Within DFT (r2SCAN), Co4EuLiP4 (P4/mmm) is found to have an average net Bader charge per Li atom of 0.89 e, an average net Bader charge per Eu atom of 1.38 e, an average net Bader charge per Co atom of 0.09 e and an average net Bader charge per P atom of -0.66 e. Within DFT (r2SCAN), CoLaP (P6_3/mmc) is found to have an average net Bader charge per La atom of 1.48 e, an average net Bader charge per Co atom of -0.27 e and an average net Bader charge per P atom of -1.21 e. As2Na8Te (Immm) was studied in r²SCAN+rVV10, where its average net Bader charge per Na atom equals 0.79 e, its average net Bader charge per As atom equals -2.28 e and its average net Bader charge per Te atom equals -1.72 e. Within DFT (r2SCAN), Ca5V3O12F (P-1) is found to have an average net Bader charge per Ca atom of 1.65 e, an average net Bader charge per V atom of 2.23 e, an average net Bader charge per O atom of -1.17 e and an average net Bader charge per F atom of -0.85 e. AuIn6La (P4/mmm) was studied in DFT (r2SCAN), where its average net Bader charge per La atom equals 1.47 e, its average net Bader charge per Au atom equals -1.05 e and its average net Bader charge per In atom equals -0.07 e. Within DFT (r2SCAN), La2Pd3AuGa4 (P-4m2) is found to have an average net Bader charge per La atom of 1.62 e, an average net Bader charge per Pd atom of -0.97 e, an average net Bader charge per Au atom of -1.00 e and an average net Bader charge per Ga atom of 0.17 e. Within r²SCAN+rVV10, In5Te6 (C2/m) is found to have an average net Bader charge per In atom of 0.76 e and an average net Bader charge per Te atom of -0.64 e. Al3Ca2FO6 (P-1) was studied in DFT (r2SCAN), where its average net Bader charge per Ca atom equals 1.66 e, its average net Bader charge per Al atom equals 2.56 e, its average net Bader charge per O atom equals -1.69 e and its average net Bader charge per F atom equals -0.85 e. Within r²SCAN+rVV10, F8OPSb (P2_1/c) is found to have an average net Bader charge per Sb atom of 3.40 e, an average net Bader charge per P atom of 3.99 e, an average net Bader charge per O atom of -1.49 e and an average net Bader charge per F atom of -0.74 e. Within DFT (r2SCAN), Ni6ZnZr2 (C2/m) is found to have an average net Bader charge per Zr atom of 1.59 e, an average net Bader charge per Ni atom of -0.52 e and an average net Bader charge per Zn atom of -0.09 e. Within DFT (r2SCAN), LaMgAgAl (F-43m) is found to have an average net Bader charge per La atom of 1.18 e, an average net Bader charge per Mg atom of 1.45 e, an average net Bader charge per Ag atom of -1.26 e and an average net Bader charge per Al atom of -1.37 e. H3O19SV3Zn7 (P6_3mc) was studied in DFT (r2SCAN), where its average net Bader charge per Zn atom equals 1.43 e, its average net Bader charge per V atom equals 2.29 e, its average net Bader charge per H atom equals 0.59 e, its average net Bader charge per S atom equals 4.07 e and its average net Bader charge per O atom equals -1.20 e. Within DFT (r2SCAN), orthorhombic inverse perovskite Ca3OSi (Pnma) is found to have an average net Bader charge per Ca atom of 1.37 e, an average net Bader charge per Si atom of -2.55 e and an average net Bader charge per O atom of -1.55 e. Within DFT (r2SCAN), CaGa2S4 (Fddd) is found to have an average net Bader charge per Ca atom of 1.59 e, an average net Bader charge per Ga atom of 1.32 e and an average net Bader charge per S atom of -1.06 e. Within r²SCAN+U, Bi6Zn3Fe4O24 (P-1) is found to have an average net Bader charge per Bi atom of 2.57 e, an average net Bader charge per Zn atom of 1.38 e, an average net Bader charge per Fe atom of 1.96 e and an average net Bader charge per O atom of -1.14 e. Within r²SCAN+U+rVV10, Br3NiRb (P6_3/mmc) is found to have an average net Bader charge per Rb atom of 0.87 e, an average net Bader charge per Ni atom of 1.02 e and an average net Bader charge per Br atom of -0.63 e. Fe3(SO4)4·14H2O (P-1) was studied in r²SCAN+U+rVV10, where its average net Bader charge per Fe atom equals 1.91 e, its average net Bader charge per H atom equals 0.65 e, its average net Bader charge per S atom equals 4.09 e and its average net Bader charge per O atom equals -1.34 e. Hf4NiRu3 (Pmmm) was studied in DFT (r2SCAN), where its average net Bader charge per Hf atom equals 1.53 e, its average net Bader charge per Ni atom equals -1.14 e and its average net Bader charge per Ru atom equals -1.66 e. Within r²SCAN+rVV10, Se4TeV (P-1) is found to have an average net Bader charge per V atom of 1.38 e, an average net Bader charge per Te atom of 0.01 e and an average net Bader charge per Se atom of -0.35 e. Within r²SCAN+rVV10, C18H14N2O6 (P-1) is found to have an average net Bader charge per C atom of 0.30 e, an average net Bader charge per H atom of 0.08 e, an average net Bader charge per O atom of -0.95 e and an average net Bader charge per N atom of -0.48 e. Within DFT (r2SCAN), Pd15AuIn4 (P4/mmm) is found to have an average net Bader charge per Pd atom of -0.22 e, an average net Bader charge per Au atom of -0.16 e and an average net Bader charge per In atom of 0.85 e. Within DFT (r2SCAN), O4PSc (Cmcm) is found to have an average net Bader charge per Sc atom of 2.21 e, an average net Bader charge per P atom of 3.89 e and an average net Bader charge per O atom of -1.52 e. Within r²SCAN+rVV10, LiAlS3O6Cl4 (Pnma) is found to have an average net Bader charge per Li atom of 0.93 e, an average net Bader charge per Al atom of 2.46 e, an average net Bader charge per S atom of 2.49 e, an average net Bader charge per Cl atom of -0.80 e and an average net Bader charge per O atom of -1.28 e. Within DFT (r2SCAN), CoSc2Sn2 (I4_1/amd) is found to have an average net Bader charge per Sc atom of 1.39 e, an average net Bader charge per Co atom of -0.97 e and an average net Bader charge per Sn atom of -0.91 e.